First-principles data

Task: estimate the HSE06-D3(BJ)//r²SCAN+rVV10 result for the reaction Mg* + Cl* + CH3OH(g) → Mg(OCH3)* + HCl(g) at a top Mg atom (originally bonded to 5 Cl) on (10-14) MgCl2 (1.56 nm² cell) (remark: not checked against measurements).
Answer: reaction energy of the ligand's uptake 0.32 eV

Q: What does rev-vdW-DF2//r²SCAN+rVV10 give for the reaction Zr(HCOO)* + F* + HCOOH(g) → Zr(HCOO)2* + HF(g) at a top Zr atom (originally bonded to already come out onto the surface, 6.4 Å from its site, and has 6 F) on F-covered monoclinic ZrO2(-111), 18.0 F atoms/nm² (in a rebuilt form of the surface, 1.33 nm² cell) (remark: not checked against measurements; includes a rearrangement of the surface; the surface has many rebuilt forms, and lower ones may exist; the surface is metastable, as it has a lower form)?
A: The reaction energy of the ligand's uptake is -0.26 eV.

Q: What does r²SCAN+rVV10 give for the reaction Ni* + Cl* + Hacac(g) → Ni(acac)* + HCl(g) at the added Ni atom (originally bonded to 4 Cl) on NiCl2(10-14) surface with one added formula unit of NiCl2 (1.44 nm² cell) (remark: not checked against measurements)?
A: The reaction energy of the ligand's uptake is -0.80 eV.

Task: estimate the ωB97M-V//r²SCAN+rVV10 result for the reaction Zn* + F* + HCOOH(g) → Zn(HCOO)* + HF(g) at a top Zn atom (originally bonded to 5 F) on ZnF2(110) (1.65 nm² cell) (remark: not checked against measurements).
Answer: reaction energy of the ligand's uptake -0.62 eV

Q: What does ωB97M-V//r²SCAN+rVV10 give for the reaction AlCl* + F* + SiCl4(g) → AlCl2* + SiFCl3(g) at a top Al atom (originally bonded to 2 O and 2 F) on F-covered amorphous Al2O3 (7.2 F atoms/nm²) (1.11 nm² cell) (remark: not checked against measurements; a state may be metastable; one patch of a glass that a learned potential made; the surface is metastable, as it has a lower form)?
A: The reaction energy of the ligand's uptake is -0.16 eV.

Task: estimate the HSE06-D3(BJ)//r²SCAN+rVV10 result for the reaction Y* + F* + Si(CH3)3(OCH3)(g) → Y(OCH3)* + SiF(CH3)3(g) at a top Y atom (originally bonded to 8 F) on (010) YF3 (1.66 nm² cell) (remark: not checked against measurements).
Answer: reaction energy of the ligand's uptake -0.04 eV

Task: estimate the HSE06-D3(BJ)//r²SCAN+rVV10 result for the reaction Zr(CH3)2* + F* + Al(CH3)3(g) → Zr(CH3)3* + AlF(CH3)2(g) at a top Zr atom (originally bonded to 6 F) on (100)-oriented β-ZrF4 surface (1.54 nm² cell) (remark: not checked against measurements).
Answer: reaction energy of the ligand's uptake 0.93 eV

Task: estimate the r²SCAN+rVV10 result for the reaction InCl2* + F* + SiCl4(g) → InCl3* + SiFCl3(g) at a top In atom (originally bonded to 6 F) on InF3(01-12) (1.17 nm² cell) (remark: not checked against measurements; a state may be metastable).
Answer: reaction energy of the ligand's uptake -0.44 eV

Q: What does HSE06-D3(BJ)//r²SCAN+rVV10 give for the reaction Ti* + CH3OH(g) → Ti(OCH3)* + H* (on O) at a top Ti atom (originally bonded to 5 O) on bare rutile TiO2(110) (1.15 nm² cell) (remark: not checked against measurements; sensitive to the slab's thickness)?
A: The reaction energy of the ligand's uptake is -1.50 eV.

Q: What does RPBE//r²SCAN+rVV10 give for the reaction Zr* + F* + Hdmae(g) → Zr(dmae)* + HF(g) (dmae = 2-dimethylaminoethoxide) at a top Zr atom (originally bonded to 6 F) on (100)-oriented β-ZrF4 surface (1.54 nm² cell) (remark: not checked against measurements)?
A: The reaction energy of the ligand's uptake is 0.04 eV.

Task: estimate the ωB97M-V//r²SCAN+rVV10 result for the reaction Ga(acac)* + F* + Hacac(g) → Ga(acac)2* + HF(g) at a top Ga atom (originally bonded to 5 F) on amorphous GaF3 (1.39 nm² cell) (remark: not checked against measurements; a state may be metastable; one site of one small amorphous model).
Answer: reaction energy of the ligand's uptake -0.38 eV

Task: estimate the RPBE//r²SCAN+rVV10 result for the reaction IrCl2* + PMe3(g) → IrCl2(PMe3)* at the added Ir atom (originally bonded to 3 Ir) on Ir(111) with an adatom (1.59 nm² cell) (remark: not checked against measurements; a state may be metastable).
Answer: reaction energy of the ligand's uptake -1.50 eV

Task: estimate the rev-vdW-DF2//r²SCAN+rVV10 result for the reaction Ni* + F* + SiCl4(g) → NiCl* + SiFCl3(g) at a top Ni atom (originally bonded to 5 F) on (110) NiF2 (1.20 nm² cell) (remark: not checked against measurements; a state may be metastable; its electronic state is in doubt).
Answer: reaction energy of the ligand's uptake -0.64 eV

Task: estimate the HSE06-D3(BJ)//r²SCAN+rVV10 result for the reaction Hf(py)* + pyridine(g) → Hf(py)2* (py = pyridine) at a top Hf atom (originally bonded to 5 F and 1 O) on F-covered amorphous HfO2 (6.7 F atoms/nm²) (1.19 nm² cell) (remark: not checked against measurements; a state may be metastable; one patch of a glass that a learned potential made; the surface is metastable, as it has a lower form).
Answer: reaction energy of the ligand's uptake -1.20 eV

Q: What does rev-vdW-DF2//r²SCAN+rVV10 give for the reaction Hf* + F* + HBr(g) → HfBr* + HF(g) at a top Hf atom (originally bonded to 6 F) on amorphous HfF4 (1.39 nm² cell) (remark: not checked against measurements; one site of one small amorphous model)?
A: The reaction energy of the ligand's uptake is 0.22 eV.

Q: What does rev-vdW-DF2//r²SCAN+rVV10 give for the reaction Si* + F* + HI(g) → SiI* + HF(g) at a top Si atom (originally bonded to 3 O and 1 F) on α-cristobalite SiO2(101) with 4.9 F per nm² (1.63 nm² cell) (remark: not checked against measurements)?
A: The reaction energy of the ligand's uptake is 0.68 eV.